First-principles data

dimerized Si(100)-(2×1) with one terminal Si-Cl bond per dimer atom, etch step (*Si)2(*SiCl)SiCl + HCl(g) → (*Si)2SiCl2 + *SiHCl (HCl breaking the Si-Si dimer bond; doped with P; P in place of a subsurface Si, two bonds from the site), periodic slab with a lateral area of 1.18 nm² by HSE06-D3(BJ)//r2SCAN+rVV10 (remark: not checked against measurements; a state is metallic, and so sensitive to the k-mesh; its electronic state is in doubt) => adsorption energy before reaction (negative if bound) -0.16 eV
α-cristobalite SiO2(101) with single silanols (one OH per surface Si) at 4.9 per nm², reaction O-H* + HfI4 → O-HfI3* + HI (first ligand exchange), 1.63 nm² slab cell by r2SCAN+rVV10 (remark: not checked against measurements) => adsorption energy before reaction (negative if bound) -1.05 eV, reaction energy (from the separated reactants to the separated products) -0.35 eV, reaction energy (from the separated reactants to the separated products, at the best site found) -0.75 eV, reaction energy (from the separated reactants to the adsorbed products, before desorption) -0.80 eV, desorption energy of the gaseous product 0.44 eV